{"compound": "interface between TaV2 and GaN(10-10)", "method": "r²SCAN with HSE06 band edges", "remark": "this method failed its lab check", "electron Schottky barrier [eV]": 0.84, "hole Schottky barrier [eV]": 2.31}
{"compound": "interface between NbRh3 and 6H-SiC(000-1)", "method": "r²SCAN with HSE06 band edges", "remark": "this method failed its lab check", "electron Schottky barrier [eV]": 0.57, "hole Schottky barrier [eV]": 2.34}
{"compound": "Sr5Ge3 on SiGe(001)", "method": "r²SCAN with HSE06 band edges", "electron Schottky barrier [eV]": 0.28, "hole Schottky barrier [eV]": 0.76}
{"compound": "Al0.7Pr0.3O1.5 on top of 4H-SiC", "method": "r²SCAN with hybrid band edges", "remark": "a learned potential made the glass; this method failed a lab check: barrier for electrons; 4f levels left out", "electron injection barrier [eV]": 0.919}
{"compound": "YZn3 on c-BN(110)", "method": "r²SCAN with HSE06 band edges", "remark": "this method failed its lab check", "electron Schottky barrier [eV]": 2.60, "hole Schottky barrier [eV]": 3.19}
{"compound": "V2AlC(0001) (P6_3/mmc) on top of TeO2(101) (P4_12_12)", "method": "r²SCAN+rVV10 with HSE06 band edges", "remark": "this method failed a lab check: a barrier's change between two metals on one substrate", "electron Schottky barrier [eV]": 1.31, "hole Schottky barrier [eV]": 2.82}
{"compound": "ZrCu5 on AlN(0001)", "method": "r²SCAN with HSE06 band edges", "remark": "this method failed its lab check", "electron Schottky barrier [eV]": 3.12, "hole Schottky barrier [eV]": 2.49}
{"compound": "MoIr on AlP(001)", "method": "r²SCAN with HSE06 band edges", "remark": "this method failed its lab check", "electron Schottky barrier [eV]": 0.80, "hole Schottky barrier [eV]": 1.46}
{"compound": "NiGa on AlGaAs2(001)", "method": "r²SCAN with HSE06 band edges", "remark": "this method failed a lab check: a barrier's change between two contacts on one III–V crystal; this method failed a lab check: a barrier's change between two nitrides or other such compounds on Si or Ge", "electron Schottky barrier [eV]": 1.03, "hole Schottky barrier [eV]": 0.71}
{"compound": "Zr0.9La0.1O1.19N0.51 on top of GaN", "method": "r²SCAN with hybrid band edges", "remark": "a learned potential made the glass; this method failed a lab check: barrier for electrons", "electron injection barrier [eV]": 0.792}
{"compound": "interface between PdSn and Ge(001)", "method": "r²SCAN with HSE06 band edges", "remark": "this method failed its lab check", "electron Schottky barrier [eV]": 0.60, "hole Schottky barrier [eV]": 0.05}
{"compound": "interface between Pd5B2 and Si(110)", "method": "r²SCAN with HSE06 band edges", "remark": "this method failed its lab check", "electron Schottky barrier [eV]": 0.61, "hole Schottky barrier [eV]": 0.51}
{"compound": "HfN on CdTe(110)", "method": "r²SCAN with HSE06 band edges", "remark": "this method failed a lab check: a barrier's change between two contacts on one III–V crystal; this method failed a lab check: a barrier's change between two nitrides or other such compounds on Si or Ge", "electron Schottky barrier [eV]": 0.72, "hole Schottky barrier [eV]": 0.53}
{"compound": "LaRu2(110) (Fd-3m) on top of HgF2(110) (Fm-3m)", "method": "r²SCAN+rVV10 with HSE06 band edges", "remark": "this method failed a lab check: a barrier's change between two metals on one substrate", "electron Schottky barrier [eV]": -0.30, "hole Schottky barrier [eV]": 2.79}
{"compound": "In0.8Mg0.2O1.4 on top of 1L WSe2", "method": "r²SCAN with hybrid band edges", "remark": "a learned potential made the glass; this method failed its lab check", "electron injection barrier [eV]": -1.091, "hole injection barrier [eV]": 2.159}
{"compound": "interface between Ti2Ga and α-Ga2O3(0001)", "method": "r²SCAN with HSE06 band edges", "remark": "this method failed its lab check", "electron Schottky barrier [eV]": 0.07, "hole Schottky barrier [eV]": 4.55}
{"compound": "interface between HfRu and GaSb(001)", "method": "r²SCAN with HSE06 band edges", "remark": "this method failed its lab check", "electron Schottky barrier [eV]": 0.38, "hole Schottky barrier [eV]": 0.16}
{"compound": "interface between IrSn and AlGaN2(0001)", "method": "r²SCAN with HSE06 band edges", "remark": "this method failed its lab check", "electron Schottky barrier [eV]": 1.83, "hole Schottky barrier [eV]": 2.35}
{"compound": "Rh(111) on YF3(010) (β-YF3 structure)", "method": "r²SCAN+rVV10 with HSE06 band edges", "electron Schottky barrier [eV]": 3.93}
{"compound": "interface between RhGe and InGaAs2(110)", "method": "r²SCAN with HSE06 band edges", "remark": "this method failed a lab check: a barrier's change between two contacts on one III–V crystal; this method failed a lab check: a barrier's change between two nitrides or other such compounds on Si or Ge", "electron Schottky barrier [eV]": -0.09, "hole Schottky barrier [eV]": 0.61}
{"compound": "Cu(110) (Fm-3m) on top of BeSe(110) (F-43m)", "method": "r²SCAN+rVV10 with HSE06 band edges", "remark": "this method failed a lab check: a barrier's change between two metals on one substrate", "electron Schottky barrier [eV]": 1.55, "hole Schottky barrier [eV]": 1.78}
{"compound": "TiTe on AlN(0001)", "method": "r²SCAN with HSE06 band edges", "remark": "this method failed its lab check", "electron Schottky barrier [eV]": 1.60, "hole Schottky barrier [eV]": 4.01}
{"compound": "Tl on ZnO(000-1)", "method": "r²SCAN with HSE06 band edges", "remark": "this method failed its lab check", "electron Schottky barrier [eV]": 0.84, "hole Schottky barrier [eV]": 1.66}
{"compound": "Ga_In substitutional defect at the interface between TiN(001) and InP(001)", "system": "1.43×10¹⁴ cm⁻²", "method": "r2SCAN meta-GGA", "remark": "the Fermi level reaches a band edge; an idealized interface; this method failed its lab check on Si and Ge", "Schottky barrier height for electrons, φBn [eV]": 0.05, "p-type Schottky barrier height [eV]": 0.98}